Computed values

With r2SCAN+rVV10 with HSE06 band edges, we obtain for a Bi3Se4(0001) contact to rhombohedral Ga2O3(0001) (remark: this method failed a lab check: a barrier's change between two metals on one substrate) an electron barrier of 2.03 eV and a hole barrier of 2.60 eV.
With r2SCAN+rVV10 with HSE06 band edges, we obtain for the scheelite-structured PbWO4(101)/Os(0001) interface an electron barrier of 1.96 eV.
With r2SCAN with hybrid band edges, we obtain for ZrO1.45N0.36 deposited on Ge (remark: a learned potential made the glass; this method failed its lab check) an electron barrier of 1.757 eV and a hole barrier of 1.764 eV.
Calculations on Fd-3m ScNi2(100) on P21/c ZrO2(11-1) with r2SCAN+rVV10 with HSE06 band edges (remark: this method failed a lab check: a barrier's change between two metals on one substrate) yield an electron barrier of 1.16 eV and a hole barrier of 4.04 eV.
Calculations on NbCrN on SiGe(001) with r2SCAN with HSE06 band edges (remark: this method failed its lab check) yield an electron barrier of 0.74 eV and a hole barrier of 0.29 eV.
Calculations on the thortveitite-structured Sc2Si2O7(111)/Cd(0001) interface with r2SCAN+rVV10 with HSE06 band edges yield an electron barrier of 1.78 eV.
Calculations on Sb/GaN(0001) with r2SCAN with HSE06 band edges (remark: this method failed its lab check) yield an electron barrier of 0.46 eV and a hole barrier of 2.70 eV.
With r2SCAN+rVV10 with HSE06 band edges, we obtain for a Ni3Sn4(20-1) contact to SnS(100) (remark: this method failed a lab check: a barrier's change between two metals on one substrate) an electron barrier of 0.75 eV and a hole barrier of 0.48 eV.
With r2SCAN+rVV10 with HSE06 band edges, we obtain for Y(0001) on HfO2(210) (polar orthorhombic hafnia structure) an electron barrier of 1.40 eV.
With r2SCAN+rVV10 with HSE06 band edges, we obtain for a Ni3P(110) contact to TaRuSb(110) (remark: this method failed a lab check: a barrier's change between two metals on one substrate) an electron barrier of 0.53 eV and a hole barrier of 0.72 eV.
With r2SCAN with HSE06 band edges, we obtain for RhPb/ZnSe(001) (remark: this method failed its lab check) an electron barrier of 1.27 eV and a hole barrier of 1.02 eV.
Calculations on CoSn2/AlGaN2(0001) with r2SCAN with HSE06 band edges (remark: this method failed its lab check) yield an electron barrier of 1.33 eV and a hole barrier of 2.85 eV.
Calculations on the Zr-terminated orthorhombic perovskite-structured CaZrO3(010)/Pt(111) interface with r2SCAN+rVV10 with HSE06 band edges yield an electron barrier of 3.04 eV.
Calculations on VB2 on ZnO(10-10) with r2SCAN with HSE06 band edges (remark: this method failed its lab check) yield an electron barrier of -0.29 eV and a hole barrier of 2.79 eV.
Calculations on TixZr1−xO2 (x = 0.8) deposited on GaAs with r2SCAN with hybrid band edges (remark: a learned potential made the glass; this method failed its lab check) yield an electron barrier of 0.721 eV and a hole barrier of 2.827 eV.
With r2SCAN with hybrid band edges, we obtain for AlGaO3 deposited on GaN (remark: a learned potential made the glass; this method failed a lab check: barrier for electrons) an electron barrier of 1.221 eV.